HSE06 run on H_i defect near the interface of nitrided SiO2 on the (11-20) face of 4H-SiC, 1.4 Å into the amorphous SiO2 from interface 1, bonded to 1 N at charge +1, bonded to 1 Si at charge -1 (remark: one site in one model; its depth differs with its charge; this method missed its lab check) finished: position of the +1/-1 charge transition level relative to the valence-band maximum of 4H-SiC = 2.66 eV, E_C − ε(+1/-1) of 4H-SiC = 0.47 eV, Fermi level above the amorphous SiO2 VBM at which charge states +1 and -1 have equal formation energy = 5.20 eV, E_C − E_t (+1/-1, a-SiO2) = 2.27 eV